Calculated properties

a-Al2O3 (7.2 OH/nm²), C atom (in a molecule with no bond to the surface; bonded to 3 C and Pt) of intact adsorbed Pt(MeCp)Me3, surface coverage 0.90 nm⁻²; r2SCAN+rVV10 (remark: one small patch, and a learned potential made the glass; the surface is metastable, as it has a lower form); minimum bond distance r_min(C–C): 1.42 Å; longest C–C bond: 1.49 Å; d_C-Pt: 2.36 Å; Δz above the uppermost heavy atom of the adsorbate-free surface: 1.4 Å